Ga7Te10 (R32), silver dopant on a gallium site (Ag_{Ga}) by r2SCAN+rVV10, against HSE06's band edges → EA − EV 0.72 eV, depth ΔE of the deepest defect level from the closer of Ec and Ev 0.72 eV